First-principles data

low-density amorphous InGaZnO$_{4}$ (4.75 g/cm³), In atom (neighbours O at 2.10, 2.12, 2.15, 2.16, 2.23 and 2.56 Å; nearest metal Ga at 3.09 Å; 2.56 Å from the defect) at interstitial H (charge +1; as a hydroxyl; nearest metals Zn at 2.5 Å, In at 2.6 Å, Zn at 2.6 Å, In at 2.8 Å and In at 3.0 Å)
functional: HSE06 on r2SCAN geometries
remark: such values missed their lab check, which had only other elements; a learned potential made the glass
¹¹⁵In quadrupolar coupling constant C_Q: -198 MHz
quadrupole asymmetry parameter η: 0.38